First-principles data

At the r2SCAN meta-GGA level, the Ba-Rh-Ag compound Ba5RhAg (space group P21/m) shows a field gradient Vzz (Rh) of -4.81 ×10²¹ V/m², a field gradient's asymmetry (Rh) of 0.31, a field gradient Vzz (Ag) of -8.02 ×10²¹ V/m² and a field gradient's asymmetry (Ag) of 0.10.